Calculated properties

r2SCAN predicts that Na at the coincidence-site-lattice interface Cu(111)/bcc Ta(110) (energetically preferred site, coverage of one solute per 0.78 nm², surface cells matched 14:10, misorientation 10.2°, Ta in-plane strains 3.1% and -2.7%) (remark: an idealized interface, with no sites tried inside the Ta) has a shortest Na-Cu distance from the solute of 2.58 Å, a Bader charge of the Na solute of 0.74 e and a Voronoi volume of the Na solute of 13.3 Å³.
RPBE on rescaled r²SCAN geometries gives the substitutional-interstitial V-C pair (V on the Cu site) in Cu (space group Fm-3m, no. 225) (separated by 3.06 Å, 3 host atoms adjacent to both, 6 Cu around C, 108-site supercell) (remark: not checked against measurements) a binding energy (positive if they attract) of 0.037 eV.
PBEsol predicts that the band of the symmetric Ru-O stretch of O bonded to C and two Ru (mixed with the skeletal bend at Ru bonded to O and 9 Ru; one mode per cell) at the reacting site after the step OMe* → H2C=O* + H* (earlier: OMe is adsorbed alone) on bare Ru(0001) surface (supercell cross-section 1.0 nm²) (remark: not checked against measurements; the product may have lower forms) has an infrared intensity (per cell, field normal to the surface) of 2.4 km/mol.
PBEsol predicts that the band of the C-C stretch of CH3 bonded to C (mixed with the rock of CH3 bonded to C; the lower in wavenumber of 2 such; one mode per cell) at the reacting site after the step OH* + EtSH → SEt* + H2O on hydroxylated monoclinic HfO2(-111), with 2.3 terminal OH and 2.3 bridging OH per nm² (1.3 nm² cell) (remark: the product may have lower forms) has a mean length of the stretching bonds of 1.515 Å.
optB88-vdW//rev-vdW-DF2 predicts that cyclo[C(CHO)CHCHCHCH]* → cyclo[C(CO)CHCHCHCH]* + H* on Rh(100) (remark: not checked against measurements) has a reaction energy (each species adsorbed separately) of 0.09 eV.
transition-state theory on r²SCAN+rVV10 predicts that the etch step (*O)SiCl3 + HF(g) → *OH + SiCl3F(g) (HF breaking the last Si-O back bond; once the site has reacted with 2 HCl) on α-cristobalite SiO2(101) with 4.9 Cl per nm² (1.63 nm² cell) (remark: this method missed its lab check on barriers) has a log10 of the rate of crossing the barrier in s⁻¹ (from the gas at 1 Torr, per free site, 25 °C) of -6.4, a log10 of the rate of crossing the barrier in s⁻¹ (from the gas at 1 Torr, per free site, 250 °C) of -2.7, a log10 of the rate of crossing the barrier in s⁻¹ (from the gas at 1 Torr, per free site, 600 °C) of -0.7, a log10 of the rate constant of crossing the barrier in s⁻¹ (from the adsorbed state, 25 °C) of -1.5, a log10 of the rate constant of crossing the barrier in s⁻¹ (from the adsorbed state, 250 °C) of 4.5 and a log10 of the rate constant of crossing the barrier in s⁻¹ (from the adsorbed state, 600 °C) of 7.7.
r2SCAN predicts that a substitutional Mg dopant in Re (space group P63/mmc, no. 194) has a Bader charge of Mg of 1.58 e, a magnetic moment of Mg of 0 μB, a relaxation volume of 1.4 Å³ and a shortest Mg-Re distance of 2.77 Å.
PBEsol on HSE06 geometries gives Zr substituting for Al adjacent to Ge substituting for Al in w-AlN (charge +1, spin 1/2, about Cs symmetry, nucleus: Al with 4 N at 1.85 to 1.90 Å, 3.2 Å from the atom with the most spin, mean of 2 alike) (remark: this charge is never the stable one; the isotropic part lacks core polarization) an isotropic ²⁷Al hyperfine coupling a of 9.60 MHz and an axial ²⁷Al hyperfine coupling b (A∥ = a + 2b) of 0.98 MHz.
rev-vdW-DF2 gives the reaction Co(CH2CHCH2)(CO)3* + O* → Co(CO)3* + CH2CHCH2O* on Co(0001) (remark: this method puts whole depositions too far uphill; a ligand is bound by another atom than usual) a reaction energy (each species adsorbed separately) of 0.25 eV.
r²SCAN+rVV10 predicts that initially bare Mo(100), after adsorbing 10.1 Br per nm² (0.79 nm² cell) (remark: from a provisional projection; r2SCAN+rVV10's magnetism here may be an artefact) has a mean ICOHP of the intact back bonds to Mo before the modification (surface Mo bonded to 3 Br of the added atoms) of -2.18 eV and a mean ICOHP of the intact back bonds to Mo after the modification (surface Mo bonded to 3 Br of the added atoms) of -1.62 eV.
HSE06 on r²SCAN geometries gives an In atom (bonded to 6 O; 2.90 Å from the defect) at interstitial H (charge +1; as a hydroxyl; nearest metals Ga at 2.4 Å, In at 2.6 Å, In at 2.8 Å, In at 2.9 Å and Zn at 3.2 Å) in amorphous In-Ga-Zn oxide (In:Ga:Zn = 10:1:1) (remark: such values missed their lab check, which had only other elements; a learned potential made the glass; includes a lasting rearrangement of the glass) a quadrupole coupling C_Q of ¹¹⁵In of 201 MHz.
rev-vdW-DF2 predicts that atomic H coadsorbed with a pre-existing N adlayer (5.4 atoms nm⁻²) on Si-terminated CoSi2(111) (cell cross-section 1.12 nm^2) (remark: this method missed its lab check on clean surfaces; the surface itself rearranges; the layer rearranges into a lower form than its reference; may include a further rebuilding of the surface; the layer is metastable) has a formation energy (against H2(g)) of -0.21 eV and a change in adsorption energy from the clean surface (positive if weaker) of 0.14 eV.
r2SCAN predicts that Mn substituting for Ga in beta-Ga2O3 (space group C2/m, no. 12) (oct. Ga site, charge state 0, 2S = 4) has a distance from Mn to O (the nearest O) of 1.92 Å, a stretching force constant between Mn and O (the nearest O) of 7.6 eV/Å², a distance from Mn to O (the 2nd nearest O) of 1.94 Å, a stretching force constant between Mn and O (the 2nd nearest O) of 6.8 eV/Å², a distance from Mn to O (the 3rd nearest O) of 1.96 Å and a stretching force constant between Mn and O (the 3rd nearest O) of 5.9 eV/Å².
PBEsol ΔSCF on r²SCAN+rVV10 geometries predicts that an O atom (in HO3Ru; bonded to Ru, and to Ge of the surface) of reacted RuO4 (split into GeHO3Ru (with GeH from the slab, on Ge) and O (on Ge)) on hydrogen-passivated Ge(100)-2×1 surface with a single H on every dimer atom (coverage 0.78 × 10¹⁴ cm⁻²) (remark: not checked against measurements; other products may be lower; less sure, as electrons probably drifted into a level that the hole pulls down) has a core-level O 1s binding-energy shift (relative to O bonded to Ru in gaseous RuO4) of -5.29 eV.
r2SCAN predicts that a Ga atom (bonded to 4 O at 1.81 to 1.88 Å) (the 3rd highest in coupling of 3 such) in a-InGaZnO (In:Ga:Zn = 1:2:1) (sample 6, generated by quenching, no defect introduced) (remark: such values missed their lab check; a learned potential made the glass; the sign means little, as η is near 1) has a quadrupole coupling C_Q of ⁷¹Ga of -16.8 MHz and a field-gradient asymmetry η of 0.98.
harmonic transition-state theory on rev-vdW-DF2 predicts that the reaction SiHCl3* → SiCl3* + H* on Ni-terminated δ-Ni2Si(100) (axes b < a < c) precovered with 22.9 Ni per nm² (1.05 nm² cell) (remark: this method missed its lab check on clean surfaces' barriers; an adsorbed state may be short-lived; it may split as it lands; the saddle is mainly another motion than the bond's breaking; may be too fast, as any rise to the separated fragments isn't counted) has a log10 of the forward rate constant in s⁻¹ (200 °C) of 12.4, a log10 of the forward rate constant in s⁻¹ (300 °C) of 12.4 and a log10 of the forward rate constant in s⁻¹ (400 °C) of 12.4.
PW6B95-D3(BJ)//ωB97X-D3(BJ) gives the reactant complex of the gas-phase ligand exchange Ni(acac)2 + SiH3N(CH3)2 → Ni(N(CH3)2)(acac) + SiH3OC(CH3)(CHC(CH3)(O)) (triplet; acac: acetylacetonate) (remark: not checked against measurements; a ground state's spin is unsure) an enthalpy at 298 K relative to the separated reactants of -71.1 kJ/mol.
r²SCAN+rVV10//rev-vdW-DF2 gives the reaction Cu(dmap)2* → Cu(dmap)* + dmap* on Al-terminated θ-CuAl2(001) precovered with 21.9 Cu per nm² (1.83 nm² cell, dmap: 1-dimethylamino-2-propoxide) (remark: the same calculation in rev-vdW-DF2 missed its lab check on clean surfaces' barriers; the layer has a lower arrangement that the search missed; the saddle has no imaginary mode on a rigid slab; the layer rearranges into a lower form than its reference; the layer is metastable; the clean surface was searched harder than the layer; the clean surface's value is doubtful) an energy of the transition state less that on the clean surface, both relative to the gas of 0.26 eV.
RPBE//rev-vdW-DF2 predicts that Al(CH3)2Cl adsorbed on Al-terminated RuAl(100) precovered with 13.0 F per nm² (1.07 nm² cell) (remark: the same calculation in rev-vdW-DF2 missed its lab check on clean surfaces; the surface itself rearranges; the layer rearranges into a higher form than its reference, and a lower one may exist; an adsorbed state may be short-lived; it binds differently on the clean surface) has a change in adsorption energy from the clean surface (positive if weaker) of 0.62 eV.
ωB97X-D3(BJ) predicts that an intermediate formed when H2 oxidatively adds to Mo(CH2CHCHCH2)2 in the gas phase to afford MoH2(CH2CHCHCH2)2 (triplet spin state, new bonds formed and old bonds not yet broken) has an entropy at 298 K and 1 bar relative to the separated reactants of -103.7 J/(mol K), a total Hirshfeld charge on the first reactant's atoms of -0.06 e and a net spin population on the first reactant's atoms of 1.92.
r²SCAN+rVV10//rev-vdW-DF2 predicts that solid Fe(C16H22Si2) (C16H22Si2 has SMILES C=C([Si](C)(C)[c-]1cccc1)[Si](C)(C)[c-]1cccc1) (molecular solid, P21/c, 4 f.u. per primitive cell) (remark: the same calculation in rev-vdW-DF2 missed its lab check on differences between like compounds) has a static sublimation energy (no vibrations) of 117.0 kJ/mol and a sublimation enthalpy at 298 K (estimated as the static energy minus 2RT) of 112.0 kJ/mol.
RPBE on r²SCAN+rVV10 geometries gives a slab of Pca2_1 Hf0.5Zr0.5O2(001) in contact on both sides with the Si face of short-circuited CoSi2(001) electrodes (8 cation planes thick, ordered alloy, fluorite-type CoSi2 strained to fit the film, abrupt single-domain model, polarization counted from cubic fluorite, with 1/2 O added and 1/2 H added for each outermost cation at its top interface, polarized toward the top interface) (remark: the same calculation in HSE06 missed its lab check; the electrode is strained by up to 5.1%; an electrode reconstructed; electrons in the film probably pin an interface's barrier) an electron barrier (interface that the polarization points away from) of 1.23 eV, an electron barrier (interface that the polarization points toward) of 0.32 eV, a hole barrier (interface that the polarization points away from) of 2.90 eV and a hole barrier (interface that the polarization points toward) of 3.80 eV.
CCSD(T)//ωB97X-D3(BJ) gives the gas-phase dissociative electron attachment e⁻ + Mo(NtBu)(NH2) → Mo(NH2)⁻ + NtBu (remark: not checked against measurements) a thermochemical threshold energy at 0 K of 4.30 eV.
HSE06 predicts that P substituting for Si adjacent to B substituting for Si in sinoite (Si2N2O) (charge -1, spin 1/2, about C1 symmetry, nucleus: N with 3 Si at 1.71 to 1.75 Å, 3.03 Å from the atom with the most spin) (remark: this charge is never the stable one) has an isotropic ¹⁴N hyperfine coupling a of 17.2 MHz, an axial ¹⁴N hyperfine coupling b (A∥ = a + 2b) of 1.48 MHz, a quadrupole coupling eQVzz/h of ¹⁴N of -2.36 MHz, a field-gradient asymmetry η of 0.15, a net spin on the atom (in its Voronoi cell) of 0.049 electrons and a net s spin on the atom (in its PAW sphere) of 0.005 electrons.
G0W0@ωB97X-D3(BJ)//ωB97X-D3(BJ) predicts that gaseous NbCl5 (name: niobium pentachloride) (remark: not checked against measurements) has a binding energy of occupied level 7 (counted from the highest, with levels of like energy grouped) of 14.4 eV, a binding energy of occupied level 8 (counted from the highest, with levels of like energy grouped) of 24.9 eV, a binding energy of occupied level 9 (counted from the highest, with levels of like energy grouped) of 25.4 eV and a binding energy of occupied level 10 (counted from the highest, with levels of like energy grouped) of 25.8 eV.
r²SCAN+rVV10 gives interstitial H near the interface of amorphous SiO2 on monolayer MoS2 (0.4 Å into the monolayer MoS2 from interface 1, bonded to 1 O at charge +1, bonded to 1 S at charge -1, Fermi level at the VBM of monolayer MoS2, against H2 molecules) (remark: one site in one model; includes a wider rearrangement of the stack; its depth differs with its charge; not checked against measurements) a formation energy (charge +1) of 0.02 eV.
ωB97M-V/SMD//B3LYP-D4 predicts that the aqueous oxidation of the Si-P bond of SiH2(OH)-PH2 (a cluster model of phosphorus-doped silicon) by H2O2 with HCl (alternative pathway (not the lowest found), stepwise oxidation, +3 explicit H2O, 1 M etchant preassociated) (remark: this method missed its lab check) has a Gibbs energy barrier at 25 °C (largest rise from the reactants or any minimum reached first) of 100.6 kJ/mol.
PBEsol + non-self-consistent spin-orbit coupling on rescaled r²SCAN geometries predicts that a self-supporting film (orientation (101), thickness 0.83 nm) of Al3Zr (space group I4/mmm, no. 139) (D0_23, 17 layers, both faces aluminum-terminated, cutting plane 0.49 Å above the next aluminum layer, 300 K, conduction along [1-1-1]) (remark: not checked against measurements) has a ballistic conductance per width (Fermi level shifted by -0.2 eV) of 3.85 G₀/nm, a ballistic conductance per width (Fermi level shifted by -0.1 eV) of 3.44 G₀/nm, a ballistic conductance per width (Fermi level shifted by +0.1 eV) of 3.44 G₀/nm and a ballistic conductance per width (Fermi level shifted by +0.2 eV) of 3.79 G₀/nm.
optB88-vdW//rev-vdW-DF2 gives the reaction H2O* → OH* + H* on Si-terminated IrSi(011) (axes b < a < c) precovered with 5.1 OH per nm² (cell cross-section 1.57 nm^2) (remark: the same calculation in rev-vdW-DF2 missed its lab check on clean surfaces' barriers; it binds differently on the clean surface) an energy of the transition state less that on the clean surface, both relative to the gas of 0.76 eV.
r2SCAN gives rhombohedral (R3m) InGaZnO4 in which 6.25% of the Zn is replaced by La ([La] = 7.7×10²⁰ cm⁻³) (crystalline, Ga and Zn in distinct layers, ordered neutral dopants, lattice constants fixed at pristine r2SCAN values, SOC neglected) (remark: not checked against measurements) a computed band gap of the undoped host of 1.746 eV.
PBEsol on r²SCAN geometries predicts that Os on Al's site in RhAl (space group Pm-3m) (remark: not checked against measurements) has a solution energy (against bulk Os and bulk Al) of 4.61 eV.
r2SCAN predicts that an In atom (bonded to 6 O; 3.47 Å from the defect) at interstitial H (charge -1; as a hydroxyl; nearest metals Ga at 2.6 Å, In at 2.7 Å, In at 2.8 Å, In at 3.0 Å and In at 3.4 Å) in amorphous In-Ga-Zn oxide (In:Ga:Zn = 3:2:1) (remark: not checked against measurements; a learned potential made the glass; it may ionize in a larger cell; metals trap two of the electrons, and in HSE06 such forms are almost never as stable as charge +1; without the cell's charged background, about 0.2 eV higher per unit of positive charge; with the core hole its sign may differ) has an initial-state In 1s binding-energy shift (relative to its element's mean in the defect-free film) of -0.03 eV and an initial-state In 1s binding-energy shift (relative to the same atom without the defect) of -0.06 eV.